formula; symmetry; functional; remark; largest atomic moment [μB]; magnetisation [T]; size of the spin polarisation at Fermi level [%]; lead of parallel spins over the best other order [meV per magnetic atom]
Th4ScCoPd14; C2/m, monoclinic; r²SCAN; the magnetic order is undecided; 1.13; 0.02; 35; 0.0